{"compound": "BBaF3O", "space_group": "P21/c, no. 14", "system": "at T = 600 K", "method": "r2SCAN", "median free path (heat carriers) [nm]": 1.5, "median speed (heat carriers) [km/s]": 2.2, "median lifetime (heat carriers) [ps]": 0.70}
{"compound": "HfZrSeS5", "space_group": "Pm", "system": "at 300 K", "method": "r2SCAN+rVV10", "median free path (heat carriers) [nm]": 69, "median speed (heat carriers) [km/s]": 2.4, "median lifetime (heat carriers) [ps]": 24}
{"compound": "AmLi3Sb2", "space_group": "P-3m1, no. 164", "system": "at T = 300 K", "method": "r2SCAN", "median free path (heat carriers) [nm]": 54, "median speed (heat carriers) [km/s]": 1.9, "median lifetime (heat carriers) [ps]": 30}
{"compound": "CaMnO3", "space_group": "R-3, no. 148", "system": "at T = 300 K", "method": "r2SCAN+U", "median free path (heat carriers) [nm]": 38, "median speed (heat carriers) [km/s]": 4.1, "median lifetime (heat carriers) [ps]": 9.5}
{"compound": "BaCo4O12Sb2", "space_group": "I4/m, no. 87", "system": "at T = 300 K", "method": "r2SCAN+U", "median free path (heat carriers) [nm]": 49, "median speed (heat carriers) [km/s]": 3.2, "median lifetime (heat carriers) [ps]": 15}
{"compound": "YTiSi2O7", "space_group": "C2", "system": "at 600 K", "method": "r2SCAN+U", "median free path (heat carriers) [nm]": 16, "median speed (heat carriers) [km/s]": 3.5, "median lifetime (heat carriers) [ps]": 3.7}
{"compound": "CuLuO2", "space_group": "R-3m, no. 166", "system": "at T = 600 K", "method": "r2SCAN", "median free path (heat carriers) [nm]": 57, "median speed (heat carriers) [km/s]": 2.8, "median lifetime (heat carriers) [ps]": 18}
{"compound": "Ga2O7Si2", "space_group": "P21/c, no. 14", "system": "at T = 600 K", "method": "r2SCAN", "median free path (heat carriers) [nm]": 33, "median speed (heat carriers) [km/s]": 3.7, "median lifetime (heat carriers) [ps]": 8.2}
{"compound": "Cr11K3S18", "space_group": "C2/m, no. 12", "system": "at T = 300 K", "method": "r2SCAN", "median free path (heat carriers) [nm]": 19, "median speed (heat carriers) [km/s]": 2.6, "median lifetime (heat carriers) [ps]": 7.9}
{"compound": "N5Nb4", "space_group": "I4/m, no. 87", "system": "at T = 300 K", "method": "r2SCAN", "median free path (heat carriers) [nm]": 63, "median speed (heat carriers) [km/s]": 3.9, "median lifetime (heat carriers) [ps]": 16}
{"compound": "MnS5Sr2Y", "space_group": "Cmc21, no. 36", "system": "at T = 300 K", "method": "r2SCAN", "median free path (heat carriers) [nm]": 15, "median speed (heat carriers) [km/s]": 2.2, "median lifetime (heat carriers) [ps]": 5.8}
{"compound": "1T-S2Zr", "space_group": "P-3m1, no. 164", "system": "at T = 300 K", "method": "r2SCAN+rVV10", "median free path (heat carriers) [nm]": 79, "median speed (heat carriers) [km/s]": 3.8, "median lifetime (heat carriers) [ps]": 22}